Calculations on K2GaBO4 (F-43m) with GW (G0W0 from PBE) yield a computed minimum vertical band gap of 5.737 eV.
With PBE+D3(BJ), we obtain for InGaAl4Sb6 (P3m1) a computed minimum vertical band gap of 0.325 eV.
With GW (G0W0 from PBE), we obtain for wurtzite magnesia (P6_3mc) (+2% biaxial strain in the (10-10) plane) a computed minimum vertical band gap of 5.458 eV. In experiments on unstrained MgO (rock salt, Fm-3m), the band gap is 7.7 eV.
Calculations on Pb4SSeTe2 (Pmm2) (+0.8% biaxial strain in the (001) plane) with r²SCAN yield a computed minimum vertical band gap of 0.771 eV.